DFT results

Within LDA, GeSi11 [C222] is found to have a density of states within about 0.4 eV of the Fermi level of 0.358 states/eV per atom.